First-principles data

The reaction SiH2(g) + H* → SiH3* (insertion in a surface bond) at a surface Ga atom on H-covered GaN(0001) (H on three top atoms in four, 1.05 nm² cell) was studied in r2SCAN+rVV10 (remark: not checked against measurements), where its forward reaction barrier from the adsorbed state equals 0.43 eV and its reverse barrier height Eb,rev equals 1.53 eV.
An ordered monolayer of the thiol C2H6S (R-SH → RS* + ½ H2, R = ethyl) on unmodified nickel (111) (2-molecule cell, 5.5 molecules/nm²) was studied in rev-vdW-DF2 (remark: not checked against measurements; uncertain by about 0.2 μB), where its change in spin moment of the ferromagnetic slab upon adsorption equals -0.3 μB per molecule.
Within r2SCAN+rVV10, rock salt AlN with In on 25% of the cation sites (stress-free, one quasi-random Al36In12N48 cell) (remark: this method missed its lab check) is found to have an energy referenced to the wurtzite polymorph of 515.6 meV per formula unit.
the Ir2Si-terminated MnP-type IrSi(101) / 7 atomic planes of Ta-terminated rock-salt TaN(111) / Ir2Si-terminated MnP-type IrSi(101) junction (listed from the bottom up, matched at 4:12:4 surface cells, strained by up to 3.1%, each crystal's close-packed rows turned from the last one's by 13° then 13°, the two leads aligned) was studied in PBEsol + Landauer transport (remark: the same calculation in r2SCAN missed its lab check on sharp joins of pure metals; an idealized interface; a layer is distorted or partly rebuilt; a lower structure may exist), where its AR equals 7.68 fΩ m², its average electron reflection coefficient equals 63.7 % and its Landauer conductance per unit cross-sectional area equals 0.08292 ×10¹⁵ S/m².
Dicarbonyl(methylcyclopentadienyl)(nitrosyl)molybdenum adsorbed on a full inhibitor layer of bis(dimethylamino)dimethylsilane (bound by SiMe2(NMe2)2 → SiC4H12N* + C2H6N*; 1.3 per nm²) on bare W(110) slab (1.48 nm² supercell) was studied in rev-vdW-DF2//r2SCAN+rVV10 (remark: not checked against measurements), where its molecular adsorption energy (negative if bound) equals -0.22 eV.
Within HSE06-D3(BJ)//r2SCAN+rVV10, the reaction O-H* + Ru(tmm)(CO)3 → O-Ru(CO)3(tmm·H)* (Ru(tmm)(CO)3 = tricarbonyl(trimethylenemethane)ruthenium) at a full inhibitor layer of trimethoxy(propyl)silane (bound by Si(nPr)(OMe)3 + H* → SiC5H13O2* + CH4O; 2.5 per nm²) on amorphous HfO₂ surface with an OH density of 6.7 nm⁻² (1.19 nm² supercell) (remark: not checked against measurements; from a constrained structure, not a true saddle; one patch of a glass that a learned potential made) is found to have an apparent activation energy relative to the separated reactants of 3.58 eV, a transition-state energy relative to the adsorbed state of 4.09 eV and a shift of the transition-state energy by the inhibitor, inhibited less uninhibited surface, each at its best site of 3.18 eV.
Ru(EtCp)2 adsorbed on α-cristobalite SiO2(101) with 2.4 OSiMe3 and 2.4 OH per nm² (coverage 0.61 per nm², intact) was studied in HSE06-D3//r2SCAN+rVV10 (remark: not checked against measurements; one of several forms of this termination), where its E_ads (negative for stable adsorption) equals -0.70 eV.
Within harmonic transition-state theory on r2SCAN+rVV10//rev-vdW-DF2, the elementary step CHCCCH* + * → CHCCC* + H* on Mo(321) (remark: the same calculation in rev-vdW-DF2 missed its lab check on barriers) is found to have a log10(k1/s⁻¹), forward step, T = 200 °C of 7.5, a log10(k1/s⁻¹), forward step, T = 300 °C of 8.5, a log10(k1/s⁻¹), forward step, T = 400 °C of 9.2, a log10 of the site-normalized backward rate constant in s⁻¹ at unit coverages, 300 °C of 3.9 and a log10 of the reactive uptake coefficient per gas-surface collision at T = 300 °C of 0.0.
Within dielectric-dependent range-separated hybrid r2SCAN, interstitial iron within the layer of free-standing single-layer 2H-WS₂ (remark: the same atoms are lower as another defect; such values missed their lab check) is found to have an ε(2+/+) − Ev of -0.05 eV, an Ec − ε(2+/+) of 2.98 eV, an ε(+2/+1) − E_vac of -6.48 eV, an ε(+/-) − Ev of 1.65 eV, an Ec − ε(+/-) of 1.28 eV and an ε(+1/-1) − E_vac of -4.78 eV.
Within RPBE + Boltzmann transport, Li₂RhAl in No. 216 (remark: the same calculation in r2SCAN missed its lab check) is found to have an electron-phonon resistivity ρe-ph at T = 295 K of 7.61 micro-ohm cm, an electron-phonon resistivity ρe-ph at T = 373 K of 9.98 micro-ohm cm and an electron-phonon resistivity ρe-ph at T = 673 K of 18.9 micro-ohm cm.
Within r2SCAN+rVV10//rev-vdW-DF2, the reaction SiHF2* → SiF2* + H* on Si-terminated tetragonal MoSi2(112) (remark: the same calculation in rev-vdW-DF2 missed its lab check; no saddle, as the path falls straight to the products) is found to have a ΔE_max of the proposed path vs. adsorbed reactant of 0.35 eV.
the gas-phase ion-pair formation e⁻ + (CH2SiH2)2 → C2H7Si2⁺ (SMILES [CH]1[SiH2]C[SiH2]1) (rearranged) + H⁻ + e⁻ (parent molecule: 1,3-disilacyclobutane) was studied in B2GP-PLYP-D3(BJ)//ωB97X-D3(BJ) (remark: not checked against measurements), where its thermochemical threshold at 0 K equals 10.08 eV.
an isolated Ni adatom on H-passivated Si(111) with one H per top-layer Si atom was studied in transition-state theory on PBEsol (remark: the same calculation in r2SCAN+rVV10 missed its lab check on barriers; the adatom is metastable, as it's lower once it enters or rearranges the surface; it lies within the top layers, so is no ordinary adatom; the prefactor is assumed, and may be tenfold off), where its single-path hopping rate in the most favourable direction at 25 °C equals 2.7e+11 s⁻¹.
Within transition-state theory on HSE06-D3(BJ)//r2SCAN+rVV10, the reaction O-H* + O-Mg(C5H5)* → (O)2Mg* + CpH (later ligand exchange; following O-H* + MgCp2 → O-Mg(C5H5)* + CpH; the grafted Mg is bonded to one O and one OH of the surface) on amorphous InGaZnO4 with 6.9 OH per nm² (1.16 nm² cell) (remark: r2SCAN+rVV10 missed its lab check on barriers; may be largely strain; one patch of a glass that a learned potential made; the products lie above the transition state) is found to have a log10[k(100 °C)/s⁻¹] of 3.6, a log10[k(200 °C)/s⁻¹] of 5.4, a log10[k(300 °C)/s⁻¹] of 6.7 and a log10[k(400 °C)/s⁻¹] of 7.5.
near-interfacial V_O defect containing 2 added F atoms, a-Al₂O₃ on a-InGaZnO₄ (distance from interface 1 into the amorphous Al₂O₃: 2.0 Å) was studied in HSE06 (remark: one site in one model; a lower structure may be missing; not checked against measurements), where its E_bind (>0 if bound) with respect to 2 separate F_i at 4.2 Å inside a-Al₂O₃, EF at the a-InGaZnO₄ valence-band maximum equals 2.13 eV, its binding energy (positive if bound) relative to 2 separate atoms of interstitial F 4.2 Å into the amorphous Al₂O₃, Fermi level at mid-gap of amorphous InGaZnO₄ equals 2.13 eV and its E_bind (>0 if bound) with respect to 2 separate F_i at 4.2 Å inside a-Al₂O₃, EF at the a-InGaZnO₄ conduction-band minimum equals 2.13 eV.
The band of the symmetric N-H stretch of weakly hydrogen-bonded NH2 bonded to Al (3 modes per cell) at the reacting site after the step N-H* + HfCl4 → N-HfCl3* + HCl on AlN(101̄0) fully covered with Al–NH₂ and N–H groups (one adsorbate per top-layer Al or N) (cell area 0.9 nm²) was studied in rev-vdW-DF2 (remark: the product may have lower forms), where its mean bond distance of the stretching bonds equals 1.024 Å.
Within DD-PBE0 on HSE06 geometries, a nitrogen atom occupying an oxygen lattice site (N_O) in rutile SnO₂ in No. 136 (charge 0, spin 1/2, about C2v symmetry, nucleus: Sn with 5 O at 2.03 to 2.07 Å and 1 N at 2.10 Å, 2.1 Å from the atom with the most spin) is found to have a N↑ − N↓ in the atom's Voronoi cell of -0.004 electrons.
Within r²SCAN, an O atom (bonded to 2 In and 2 Ga; 3.39 Å from the defect) at an O vacancy (charge 0; the missing O was bonded to 2 In and 1 Ga; nearest metals In at 1.5 Å, In at 1.8 Å, Ga at 1.9 Å, Ga at 3.5 Å and In at 3.6 Å) in amorphous In-Ga-O with In:Ga = 2:1 (remark: not checked against measurements; a learned potential made the glass; with the core hole its sign may differ) is found to have an initial-state O 1s binding energy relative to the average for oxygen in the defect-free film of 0.04 eV and an initial-state ΔBE(O 1s) vs. the same atom without the defect of -0.29 eV.
Within HSE06, a boron atom occupying a silicon lattice site (B_Si) in 3C-SiC in No. 216 (3C polytype, charge 0, spin 1/2, about C3v symmetry, nucleus: Si with 4 C at 1.89 Å, 3.47 Å from the atom with the most spin, mean of 3 alike) is found to have a N↑ − N↓ in the atom's Voronoi cell of -0.001 electrons and a net p-electron spin within the atom's projector augmented-wave sphere of -0.001 electrons.
Within harmonic transition-state theory on RPBE//rev-vdW-DF2, the surface reaction AlClI_ads → AlI_ads + Cl_ads on IrAl(110), Al/Ir termination is found to have a log10(k1/s⁻¹), forward step, T = 200 °C of 3.4, a log10(k1/s⁻¹), forward step, T = 300 °C of 4.9, a log10(k1/s⁻¹), forward step, T = 400 °C of 6.0 and a log10 of the site-normalized backward rate constant in s⁻¹ at unit coverages, 300 °C of 7.6.
the surface reaction AlHI_ads → AlI_ads + H_ads on Al₃Sc(111), Al/Sc termination was studied in rev-vdW-DF2 (remark: this method missed its lab check; no saddle, as the path falls straight to the products), where its ΔE_max of the proposed path vs. adsorbed reactant equals 0.41 eV.
Within HSE06, a zinc vacancy (V_Zn) in ZnO (charge -1, spin 1/2, about Cs symmetry, nucleus: Zn with 4 O at 1.96 to 1.99 Å, 3.55 Å from the atom with the most spin, mean of 2 alike) is found to have a ⁶⁷Zn electric quadrupole coupling e²qQ/h of 3.64 MHz, an asymmetry of the EFG tensor of 0.38 and a N↑ − N↓ in the atom's Voronoi cell of -0.001 electrons.
Within PBEsol (partly with r2SCAN force constants) + T-matrix and Boltzmann transport, zinc at an interstitial site (Znᵢ) in MgO (defects of charge +2 at 1 × 10²⁰ cm⁻³, no scattering by free electrons or holes) (remark: the same calculation in r2SCAN missed its lab check on dopants that give free carriers; the defect's scattering is probably a little low) is found to have a mean phonon-defect scattering rate τ⁻¹ at a frequency of 2 THz of 570 ns⁻¹, a mean phonon-defect scattering rate τ⁻¹ at a frequency of 3 THz of 640 ns⁻¹, a mean phonon-defect scattering rate τ⁻¹ at a frequency of 4 THz of 330 ns⁻¹, a mean phonon-defect scattering rate τ⁻¹ at a frequency of 6 THz of 320 ns⁻¹, a mean phonon-defect scattering rate τ⁻¹ at a frequency of 8 THz of 200 ns⁻¹ and a mean phonon-defect scattering rate τ⁻¹ at a frequency of 12 THz of 320 ns⁻¹.
intact Zn–O bond near the amorphous Al₂O₃/amorphous InGaZn₄O₇ interface (0.2 Å into the amorphous Al2O3 from interface 1, total charge 0, reaction: Zn-O + H2 → Zn-H + H-O) was studied in HISS + transition-state theory with a kT/h prefactor (remark: one path at one site in one model; not checked against measurements), where its log10 of the zero-point-energy-corrected forward reaction frequency in Hz (s⁻¹) at 125 °C equals -10.0, its log10 of the zero-point-energy-corrected forward reaction frequency in Hz (s⁻¹) at 400 °C equals -0.4, its common logarithm of the zero-point-corrected back-reaction rate in s⁻¹ at 125 °C equals 7.8 and its common logarithm of the zero-point-corrected back-reaction rate in s⁻¹ at 400 °C equals 10.1.